DFT results

Within r2SCAN+rVV10 with HSE06 band edges, Pmn21 Cu2HgSiS4(010) on top of R-3m GeSb2Te4(0001) is found to have a valence band offset of Cu2HgSiS4 with respect to GeSb2Te4 of -1.24 eV.
Within r2SCAN+rVV10 with HSE06 band edges, I-42d AgGaSe2(101) on top of P42/nmc HgI2(001) is found to have a valence band offset of AgGaSe2 with respect to HgI2 of 0.66 eV and a conduction band offset of AgGaSe2 with respect to HgI2 of 0.28 eV.